Simulation summary

formula, symmetry, case, theory, remark, result
"first transition state in the aqueous cleavage of the Si-C bond of Si(OH)3-CF3 (a cluster model of a low-k film, as made or after a plasma) by OH⁻", -, "3 further explicit waters, etchant at 1 mol/L, associative path; at this point: Si-O forms and H transfer", B3LYP-D4/C-PCM, -, Si–C distance to the leaving group 1.957 Å; imaginary frequency magnitude 142 cm⁻¹; length of the forming Si–O bond 2.331 Å; angle θ between the incipient bond and the bond to the leaving group (LG) 175 degrees
NH₃-assisted hydrolysis of the Si–Ge bond in the SiGe cluster model SiH₃-GeH₃ in aqueous solution, -, "3 further explicit waters, etchant at 1 mol/L, an alternative to the lowest path found, associative path", r2SCAN-D4/SMD//B3LYP-D4, this method missed its lab check; ωB97M-V's barriers for Ge and SiGe are far above those from measured etch rates, maximum Gibbs energy rise from the reactants or any minimum to a later transition state at 25 °C 70.4 kJ/mol
rutile SnO2, P42/mnm, "Zn on Sn's site, charge 0, spin 1, about C2v symmetry, nucleus: Sn with 6 O at 2.05 to 2.08 Å, 4.8 Å from the atom with the most spin, mean of 4 alike", HSE, "a lower, rearranged state exists; the isotropic part lacks core polarization", isotropic component of the tin-119 hyperfine tensor 6.23 MHz; A_dip(¹¹⁹Sn) (A∥ = A_iso + 2A_dip) -0.41 MHz
a shorted capacitor of wurtzite AlN (0001) between Pt(111) electrodes, -, "8 cation planes thick, fcc Pt strained to fit the film, abrupt single-domain model, with 1 N removed and 1 O added for each outermost cation at its top interface, polarized away from the top interface", RPBE on r2SCAN+rVV10 geometries, not checked against measurements; an electrode reconstructed; an electrode reconstructed in the reference capacitor, change in the top electron barrier on going from the stoichiometric to the off-stoichiometric interface -0.63 eV
"ZrO₂(001) (monoclinic, clean surface)", -, "ordered monolayer of the carboxylic acid C13H26O2 (R-COOH → RCOO* + H*, R = dodecyl, H* on a surface anion), 2.48 molecules per nm², 2 per cell", rev-vdW-DF2, includes a rearrangement of the surface, n(gauche) for the tail bonds 0 per cell; average number of bonds to the surface 3 per molecule; average length of the bonds between the molecule's oxygen and surface zirconium 2.34 Å
adsorbed CH₃CH₂OH → adsorbed CH₂CH₂OH + adsorbed H on Ru(0001) bearing 1.9 adsorbed chd per nm², -, "1.59 nm² cell, chd: 1,3-cyclohexadiene", RPBE//rev-vdW-DF2, -, "Ea,rev (from separately adsorbed products) 0.85 eV"
amorphous In-Ga-Zn oxide (In:Ga:Zn = 1:2:1), -, "O atom (bonded to 1 In, 1 Ga and 1 Zn; 3.01 Å from the defect) at interstitial H (charge +1; as a hydroxyl; nearest metals Ga at 2.4 Å, Ga at 2.5 Å, Zn at 2.9 Å, In at 3.1 Å and Ga at 3.2 Å)", r²SCAN, such values missed their lab check; a learned potential made the glass, oxygen-17 quadrupolar coupling C_Q 4.01 MHz; asymmetry parameter η of the electric field gradient tensor 0.74
"amorphous multicomponent oxide with In, Ga and Zn cations in a mole ratio of 1:4:1", -, "Ga atom (neighbours O at 1.83, 1.83, 1.86 and 1.92 Å; nearest metal Ga at 2.74 Å; 2.32 Å from the defect) at an O vacancy (charge +2; the missing O was bonded to 2 Ga and 1 Zn; nearest metals Ga at 2.3 Å, Zn at 2.4 Å, Ga at 2.6 Å, Ga at 3.5 Å and Ga at 3.6 Å)", LAK on r2SCAN geometries, such values missed their lab check; a learned potential made the glass, ⁷¹Ga quadrupolar coupling constant C_Q 31.3 MHz; asymmetry parameter η of the electric field gradient tensor 0.67